Simulation summary

1. scandium molybdenum nitride (Sc2MoN) [Pmm2]: r²SCAN density ρ 5.39 g/cm³, energy relative to the most stable decomposition products 22 meV per atom, cohesive energy of the solid 5.70 eV per atom, electronic density of states at the Fermi level N(EF) 0.44 per eV per atom
2. magnesium zirconium tin oxide (MgZr2SnO6) [P21/c]: r2SCAN+rVV10 density ρ 5.53 g/cm³, energy relative to the most stable decomposition products 73 meV per atom, cohesive energy of the solid 6.54 eV per atom
3. bismuth nickel sulfide (Bi2Ni2S5) [C2/m]: r²SCAN density ρ 6.30 g/cm³, energy relative to the most stable decomposition products 57 meV per atom, cohesive energy of the solid 3.58 eV per atom
4. titanium tungsten sulfide (TiWS4) [Cm], no spin: r2SCAN+rVV10 density ρ 5.30 g/cm³, cohesive energy of the solid 5.41 eV per atom, electronic density of states at the Fermi level N(EF) 0.267 per eV per atom